{"compound": "AlF₃ on Al-terminated D0₂₃-ZrAl₃(110)", "method": "rev-vdW-DF2", "shortest bond between an Al atom of the adsorbate and an Al atom of the surface [Å]": 2.81, "minimum adsorbate–surface Al–Zr distance [Å]": 2.88, "minimum adsorbate–surface F–Al distance [Å]": 1.88, "largest Al-F bond length inside the adsorbate [Å]": 1.84}
{"compound": "Al(CH3)2Cl adsorbed on Al-terminated RuAl(100) precovered with 1.9 tmm per nm²", "system": "1.07 nm² cell, tmm: trimethylenemethane", "method": "rev-vdW-DF2", "shortest bond between an Al atom of the adsorbate and an Al atom of the surface [Å]": 2.58, "minimum adsorbate–surface Al–Ru distance [Å]": 2.61, "minimum adsorbate–surface C–Al distance [Å]": 2.25, "minimum adsorbate–surface Cl–Al distance [Å]": 2.38, "largest Al-C bond length inside the adsorbate [Å]": 2.13, "length of the Al–Cl bond in the adsorbed state [Å]": 2.37}